Q: What does PBEsol give for monoclinic cesium sodium bromide (Cs₂Na₃Br₅) (C2/m) (remark: doubtful)?
A: The direction-averaged hole mass mh (harmonic mean) is 1.337 m₀.

Q: What does r2SCAN+D4 give for orthorhombic In₃BP₂As₂ (Cmm2)?
A: The direction-averaged hole mass mh (harmonic mean) is 0.428 m₀.

Q: What does PBEsol give for 3R-AgInO₂ (-3% equibiaxial strain in (112̄0), other strain components zero) (remark: doubtful)?
A: The direction-averaged hole mass mh (harmonic mean) is 0.691 m₀.

Q: What does GLLB-SC give for trigonal lead cadmium sulfide (PbCdS₂) (P3m1) (remark: doubtful)?
A: The direction-averaged hole mass mh (harmonic mean) is 0.787 m₀.

Q: What does HSE06 give for cubic K₃SeO₄F (P4̄3m) (remark: doubtful: two programs disagree under PBEsol)?
A: The direction-averaged hole mass mh (harmonic mean) is 5.298 m₀.

Task: estimate the HSE06+D3 result for orthorhombic GeH₃Cl (Cmc2₁) (at 1 gigapascals) (remark: doubtful).
Answer: direction-averaged hole mass mh (harmonic mean) 1.276 m₀

Q: What does optPBE-vdW give for BrI (Cmcm) (remark: doubtful: it relaxed to a cell whose proportions differ from the given one's by over 8%)?
A: The direction-averaged hole mass mh (harmonic mean) is 1.566 m₀.

Q: What does MS2 give for LuSeCl (Pmmn) (remark: doubtful)?
A: The direction-averaged hole mass mh (harmonic mean) is 0.624 m₀.

Task: estimate the r2SCAN result for trigonal CdTiSeO₆ (P3̄1c).
Answer: direction-averaged hole mass mh (harmonic mean) 1.544 m₀

Task: estimate the r2SCAN+SOC result for cubic thorium rhodium phosphide (ThRhP) (F4̄3m).
Answer: direction-averaged hole mass mh (harmonic mean) 0.541 m₀

Task: estimate the r2SCAN+D3(BJ) result for trigonal Ga₆Te₂Se₃S (P3m1).
Answer: direction-averaged hole mass mh (harmonic mean) 0.300 m₀, GH 19.95 GPa, polycrystalline Young's modulus (Hill) 49.28 GPa, elastic stiffness coefficient c11 97.74 GPa and elastic stiffness coefficient c12 23.80 GPa

Task: estimate the r2SCAN result for monoclinic hafnium zirconium molybdenum oxide (HfZrMo₄O₁₆) (C2) (+1% equibiaxial strain in (001), other strain components zero) (remark: doubtful).
Answer: direction-averaged hole mass mh (harmonic mean) 2.094 m₀

Q: What does r2SCAN+rVV10 give for monoclinic C₂₈H₂₂O₂S₄ (P2₁/c) (at 1.5 gigapascals) (remark: doubtful: the cell isn't fully relaxed)?
A: The direction-averaged hole mass mh (harmonic mean) is 1.307 m₀.

Q: What does rev-vdW-DF2 give for tetragonal CSe₂ (P4₂/mnm) (at 6 gigapascals) (remark: doubtful)?
A: The direction-averaged hole mass mh (harmonic mean) is 0.416 m₀.

Q: What does PBEsol give for rhombohedral iridium indium fluoride (IrInF₆) (R3̄m) (remark: doubtful)?
A: The direction-averaged hole mass mh (harmonic mean) is 9.120 m₀.

Task: estimate the PBEsol result for monoclinic cesium rubidium silver telluride (CsRbAg₆Te₄) (C2/m).
Answer: direction-averaged hole mass mh (harmonic mean) 0.464 m₀

Q: What does LDA give for monoclinic potassium gallium arsenide (K₂Ga₂As₃) (P2₁/c)?
A: The direction-averaged hole mass mh (harmonic mean) is 0.350 m₀.

Task: estimate the rev-vdW-DF2 result for monoclinic TlNbOBr₄ (C2) (+1.6% (010) biaxial strain).
Answer: direction-averaged hole mass mh (harmonic mean) 0.576 m₀, E(ε) − E(0) 1.320 meV per atom and mean in-plane normal stress in the tension-positive convention 0.544 GPa

Q: What does PBEsol give for tetragonal CsSrBi intermetallic (P4/nmm) (remark: doubtful)?
A: The direction-averaged hole mass mh (harmonic mean) is 0.916 m₀.

Task: estimate the PBEsol result for KLaSn2O6 (I-42m) (-2% biaxial strain in the (001) plane) (remark: doubtful).
Answer: direction-averaged hole mass mh (harmonic mean) 1.388 m₀

Task: estimate the PBEsol+SOC result for KBe4As3 (P4/mmm) (remark: doubtful: the gap is so narrow that the bands may be inverted).
Answer: direction-averaged hole mass mh (harmonic mean) 0.245 m₀

Q: What does LDA give for monoclinic GeCl₃F₃Si (C2/m) (at 4 gigapascals)?
A: The direction-averaged hole mass mh (harmonic mean) is 1.262 m₀.

Q: What does PBEsol give for tetragonal ScSiGeTaO₈ (I4̄m2) (+0.8% (001) biaxial strain)?
A: The direction-averaged hole mass mh (harmonic mean) is 2.653 m₀, the E(ε) − E(0) is 1.429 meV per atom and the mean in-plane normal stress in the tension-positive convention is 2.933 GPa.

Q: What does PBEsol give for tetragonal NaBrF (I4/mmm) (using the NaClF cell parameters)?
A: The direction-averaged hole mass mh (harmonic mean) is 0.968 m₀.